{"formula": "hexagonal Al5Co2", "sg": "P63/mmc", "case": "dilute limit of Mn doping", "xc": "r2SCAN", "remark": "it replaces Co; with a chemical potential of -1.24 eV for the replaced atom", "impurity solution energy relative to its pure element [eV]": -0.34}
{"formula": "L10 iron palladium", "sg": "P4/mmm", "case": "dilute limit of Co doping", "xc": "r2SCAN", "remark": "it replaces Fe; with a chemical potential of -0.02 eV for the replaced atom", "impurity solution energy relative to its pure element [eV]": 0.16}
{"formula": "cubic CHf2", "sg": "Fd-3m", "case": "dilute limit of Al doping", "xc": "r2SCAN", "remark": "it replaces Hf; with a chemical potential of 0.0 eV for the replaced atom", "impurity solution energy relative to its pure element [eV]": 1.82}
{"formula": "α-SnO", "sg": "P4/nmm", "case": "dilute Zr solute on Sn's site", "xc": "r²SCAN+rVV10", "remark": "with a chemical potential of 0.0 eV for the replaced atom", "impurity solution energy relative to its pure element [eV]": -2.14}
{"formula": "Heusler CuRh2Sn", "sg": "Fm-3m", "case": "dilute limit of Zn doping", "xc": "r2SCAN", "remark": "it replaces Cu; with a chemical potential of -0.35 eV for the replaced atom", "impurity solution energy relative to its pure element [eV]": -1.23}
{"formula": "Fe2Al3Si3", "sg": "P21/c", "case": "dilute Zr solute", "xc": "r2SCAN", "remark": "it replaces Al; with a chemical potential of -0.04 eV for the replaced atom", "impurity solution energy relative to its pure element [eV]": -0.70}
{"formula": "B2 AlSc", "case": "dilute limit of Si doping", "xc": "r2SCAN", "remark": "it replaces Al; with a chemical potential of -0.76 eV for the replaced atom", "impurity solution energy relative to its pure element [eV]": -0.68}
{"formula": "monoclinic Ga2O6Ti7", "sg": "C2/m", "case": "dilute limit of V doping", "xc": "r2SCAN", "remark": "it replaces Ti; with a chemical potential of -1.1 eV for the replaced atom", "impurity solution energy relative to its pure element [eV]": -0.14}
{"formula": "Cu3AsS4", "sg": "P-43m", "case": "dilute Mn solute", "xc": "r2SCAN", "remark": "it replaces As; with a chemical potential of -0.7 eV for the replaced atom", "impurity solution energy relative to its pure element [eV]": -2.52}
{"formula": "hexagonal Al3Ni2Y", "sg": "P6/mmm", "case": "dilute limit of Mn doping", "xc": "r2SCAN", "remark": "it replaces Al; with a chemical potential of -0.92 eV for the replaced atom", "impurity solution energy relative to its pure element [eV]": -0.15}
{"formula": "B2 nickel monoaluminide", "sg": "Pm-3m", "case": "dilute limit of In doping", "xc": "r2SCAN", "remark": "it replaces Al; with a chemical potential of -1.14 eV for the replaced atom", "impurity solution energy relative to its pure element [eV]": 0.47}
{"formula": "tetragonal AgTi2", "sg": "I4/mmm", "case": "dilute limit of Al doping", "xc": "r2SCAN", "remark": "it replaces Ag; with a chemical potential of -0.13 eV for the replaced atom", "impurity solution energy relative to its pure element [eV]": -0.65}
{"formula": "MoCoB", "sg": "Pnma", "case": "dilute Al solute", "xc": "r2SCAN", "remark": "it replaces Mo; with a chemical potential of -0.58 eV for the replaced atom", "impurity solution energy relative to its pure element [eV]": 0.28}
{"formula": "eta-AuSn4", "sg": "Ccce", "case": "dilute limit of Rh doping", "xc": "r2SCAN", "remark": "it replaces Au; with a chemical potential of -0.29 eV for the replaced atom", "impurity solution energy relative to its pure element [eV]": -1.56}
{"formula": "hexagonal Al3C5Zr3", "sg": "P63/mmc", "case": "dilute limit of Ta doping", "xc": "r2SCAN", "remark": "it replaces Zr; with a chemical potential of -2.1 eV for the replaced atom", "impurity solution energy relative to its pure element [eV]": -1.46}
{"formula": "orthorhombic palladium monosilicide", "case": "dilute boron substitutional on silicon (B_Si)", "xc": "r2SCAN", "remark": "with a chemical potential of 0.0 eV for the replaced atom", "impurity solution energy relative to its pure element [eV]": 1.63}